Task: estimate the AM05 result for SnGePb12 [R3m].
Answer: volume 40.6 Å3/atom

Task: estimate the vdW-DF-cx result for RbBiO3 [Pm-3m] (-2.4% [110] uniaxial strain).
Answer: electronic DOS in a window of about ±0.2 eV centered on the Fermi energy 0.401 states/eV per atom

Task: estimate the GLLB-SC result for PbCdSSe [Pmm2] (remark: doubtful).
Answer: directionally averaged hole effective mass (harmonic mean) 0.811 mₑ

Task: estimate the PBEsol result for Sr2TiZrO6 [P4/mmm].
Answer: volume 13.0 Å3/atom

Task: estimate the PET-MAD-S 1.6+D3(BJ) (machine-learned potential) result for Cs2BrI [P4/mmm].
Answer: elastic constant C44 8.73 GPa

Q: What does r2SCAN give for PtCuGe2 [Pnnm]?
A: The electronic DOS in a window of about ±0.2 eV centered on the Fermi energy is 0.317 states/eV per atom.

Task: estimate the PBEsol result for sulvanite Cu3VS4 (remark: without LO-TO splitting).
Answer: highest Γ-point phonon frequency 447 cm-1

Q: What does PBEsol+D3(BJ) give for zinc-blende GeC?
A: The relative energy vs. the P3m1 polymorph is 0.34 meV atom⁻¹.

Task: estimate the PBE result for B2 CoTi (remark: doubtful).
Answer: spin polarization P close to the Fermi level 35.71 %

Q: What does PBE give for Hg2MoO4 [I4/mmm] (with the lattice vectors of Hg2CrO4)?
A: The mean NN distance is 2.064 Å and the average distance from the Mo site to its 4 nearest neighbors is 1.783 Å.

Task: estimate the PBE+D3 result for AgCu2Al [P3m1] (under an applied pressure of 7.5 GPa).
Answer: electronic DOS in a window of about ±0.4 eV centered on the Fermi energy 0.252 states/eV per atom

Task: estimate the HSEsol result for Na2SnPbI6 [P4/m].
Answer: calculated band gap 1.61 eV

Q: What does PBEsol give for MgGeN2 [P3m1] (biaxial ε∥ = +0.5%, (0001) plane)?
A: The E_strained − E_unstrained is 0.527 meV atom⁻¹ and the average in-plane stress (σxx + σyy)/2 (tensile > 0) is 1.551 GPa.

Q: What does PBEsol give for Ru5Ni3 [Im-3m]?
A: The electronic DOS in a window of about ±0.2 eV centered on the Fermi energy is 1.314 states/eV per atom, the spin polarization P close to the Fermi level is 20.10 % and the maximum atom-resolved spin moment is 0.429 μ_B.

Task: estimate the vdW-DF2 result for TaTiNb2Cu4 [P4mm] (under an applied pressure of 16 GPa).
Answer: electronic DOS in a window of about ±0.2 eV centered on the Fermi energy 0.860 states/eV per atom

Q: What does PBE give for SnO [F-43m] (remark: doubtful: the cell is unstable against strain in DFT)?
A: The elastic constant C11 is 62.41 GPa, the elastic constant C12 is 57.91 GPa and the elastic constant C44 is -30.74 GPa.